Compound	Case	Functional	Remark	Adsorption energy (negative if bound) [eV]
Si2H6 on bare low-quartz SiO2(0001) with siloxane bridges	coverage 0.70 per nm², intact	rev-vdW-DF2//r2SCAN+rVV10	not checked against measurements	-0.23